| crystal | theory | remark | calculated gate dielectric bandgap [eV] |
|---|---|---|---|
| amorphous Si0.9Be0.1O1.9 on GaN | dielectric-dependent PBE0 | a learned potential made the glass | 9.516 |
| amorphous MgO on InP | dielectric-dependent PBE0 | a learned potential made the glass; this method failed its lab check | 5.660 |
| amorphous Zn0.6Ta0.4O1.6 on GaN | dielectric-dependent PBE0 | a learned potential made the glass | 5.231 |
| amorphous AlGaO3 on GaN | dielectric-dependent PBE0 | a learned potential made the glass | 5.827 |
| amorphous La2Si2O7 on 4H-SiC | dielectric-dependent PBE0 | a learned potential made the glass | 6.752 |
| amorphous B0.8Ge0.2O1.37N0.15 on InGaAs2 | dielectric-dependent PBE0 | a learned potential made the glass; this method failed its lab check | 8.237 |
| amorphous Al0.8Ta0.2O1.7 on Ga2AsP | dielectric-dependent PBE0 | a learned potential made the glass; this method failed its lab check | 7.096 |
| amorphous Zr0.9Al0.1O1.95 on 3C-SiC | dielectric-dependent PBE0 | a learned potential made the glass; this method failed its lab check | 5.645 |
| amorphous Ti0.3Zr0.7O2 on 4H-SiC | dielectric-dependent PBE0 | a learned potential made the glass | 4.975 |
| amorphous InTaO4 on Si | dielectric-dependent PBE0 | a learned potential made the glass; this method failed its lab check | 4.715 |
| amorphous Mg0.9Y0.1O1.05 on 4H-SiC | dielectric-dependent PBE0 | a learned potential made the glass | 5.675 |
| amorphous B0.9Hf0.1O1.55 on GaN | dielectric-dependent PBE0 | a learned potential made the glass | 9.469 |
| amorphous Be0.6Hf0.4O1.4 on GaN | dielectric-dependent PBE0 | a learned potential made the glass | 6.953 |
| amorphous Tb0.6Sc0.4O1.5 on 4H-SiC | dielectric-dependent PBE0 | a learned potential made the glass; 4f levels left out | 5.679 |
| amorphous GaLaO3 on GaN | dielectric-dependent PBE0 | a learned potential made the glass | 5.276 |
| amorphous Y0.7La0.3O1.09N0.27 on Si | dielectric-dependent PBE0 | a learned potential made the glass; this method failed its lab check | 3.739 |